First-principles data

crystal; symmetry; system; expt.; theory; remark; result
Y4SiPTe2; P2/m; neutral Te-on-Si antisite, 32-atom cell; -; LDA; -; density of states N(E) averaged over approximately E_F ± 0.4 eV 0.331 states/eV per atom
Ge2 Mg2 Rh3; R3̄m, No. 166; -; -; r2SCAN; -; "lattice parameter a 4.261 angstrom; unit-cell parameter c 20.96 angstrom; theoretical density 7.596 g/cm³; nearest-neighbor distance averaged over all atoms 2.575 angstrom; closest atom–atom distance 2.473 angstrom"
La3AlS6; R3; -; -; r2SCAN; -; incompressibility 61 GPa
ordered Al₀.₇₅Ga₀.₂₅O; C2, No. 5; -; -; r2SCAN; -; atomic volume 12.8 Å³/atom
MnFe3PtPd; Pmm2; (110) surface, 6.4 Å film; -; vdW-DF; doubtful: it includes the strain energy of another functional's geometry; surface formation energy 1.73 J/m²
As3 Bi1 Ga4; P4̄3m, No. 215; tin atom occupying a bismuth lattice site (Sn_{Bi}), 1 in 4; -; PET-OMat-S (machine-learned potential); -; energy of substitution 0.08 eV
Bi1 Ge1 Sb1 Te4; Pm, No. 6; 2D sheet, 2 layers; bulk Bi1 Ge1 Sb1 Te4 (trigonal, R-3m): band gap 0.2 eV; HSE06; -; calculated band-gap energy 0.00 eV
Ru; R3̄m, No. 166; (112̄0) surface plane, 5.4 Å film; -; SG4; -; density of states N(E) averaged over approximately E_F ± 0.2 eV 1.227 states/eV per atom
HfFeNiSi2; I-4m2; -; -; LDA; -; density of states N(E) averaged over approximately E_F ± 0.4 eV 0.625 states/eV per atom
Al1 Au1 S2; P2/c, No. 13; (0 1 0) surface plane, 10.6 Å film; -; PBEsol; -; calculated direct band gap 1.220 eV
Rh3 W1; P6₃/mmc, No. 194; indium atom occupying a rhodium lattice site (In_{Rh}), 1 in 18; -; LDA; doubtful: the average over energy may be far from the value at the Fermi level itself, and can even change the other way; density of states N(E) averaged over approximately E_F ± 0.4 eV 0.717 states/eV per atom
orthorhombic SiS2; Ibam; Cu substituting for Si, 1 in 12; -; HSE06+D3(BJ); doubtful: it includes the strain energy of another functional's geometry; energy of substitution 4.88 eV
C1 Ga6 Ta10; P3̄1m, No. 162; lead atom occupying a gallium lattice site (Pb_{Ga}), 1 in 12; -; r²SCAN+SOC; -; density of states N(E) averaged over approximately E_F ± 0.4 eV 0.405 states/eV per atom
Zn3Hg2Se2Te3; Imm2; -; -; Stillinger-Weber (force field); -; "Hill shear modulus 21.56 GPa; Young's modulus (Voigt–Reuss–Hill average) 57.53 GPa; highest Γ-point phonon frequency of the simulation cell 313.9 cm^-1; mixing energy relative to Zn₅Se₂Te₃ and Hg₅Se₂Te₃ in the Imm2 structure 8.434 meV per atom; VRH Poisson's ratio 0.334; longitudinal sound speed in the polycrystalline material 3.578 km/s"
B4 Co1 Ni3; Cm, No. 8; -; -; SevenNet-l3i5 (machine-learned potential); -; ΔH_f -0.29 eV per atom
Ag1 Ca2; Pnma, No. 62; -; -; HSE06; -; calculated band-gap energy 0.00 eV
Mo4 Nb4 W3; -; (110)-oriented film, about 9 Å thick (on the ordered crystal's own axes), with Cr for the outermost W; -; PBEsol; -; "nearest-neighbor distance averaged over all atoms 2.615 angstrom; vertical distance between the top and bottom atoms 8.024 angstrom; substituent–host nearest-neighbor distance in the film 2.485 angstrom"
Cs1 Hg2 In1 Se4; I222, No. 23; (0 0 1) surface plane, 13.8 Å film; -; SOGGA; -; E_vac − E_CBM 3.95 eV
Al1 Cr1 Hf1 Ru1; F4̄3m, No. 216; (1 1 0) surface plane, 11.0 Å film; -; r²SCAN+SOC; doubtful: it includes the strain energy of another functional's geometry; surface formation energy 2.43 J/m²
Au2 Hf1 Zn1; Fm3̄m, No. 225; (1 1 0) surface plane, 9.2 Å film; -; HSE06; -; density of states N(E) averaged over approximately E_F ± 0.2 eV 0.411 states/eV per atom
Cu2 Y1 Zn1; Pnma, No. 62; neutral copper monovacancy (V_{Cu}) (9-fold site), 32-atom cell; -; LDA; -; density of states N(E) averaged over approximately E_F ± 0.4 eV 0.546 states/eV per atom
Ba1 F1 Mn1 P1; P4/nmm, No. 129; neutral phosphorus interstitial (Pᵢ), 32-atom cell; -; SOGGA11; doubtful; total magnetic moment per cell 9.978 μ_B
Mg2Ag4SnGeSe8; C2; -; -; PET-MAD-S 1.6 (machine-learned potential); -; atomic volume 26.6 Å³/atom
Pt1 Si1 Ta1; Pnma, No. 62; -; -; HSE06; -; calculated band-gap energy 0.00 eV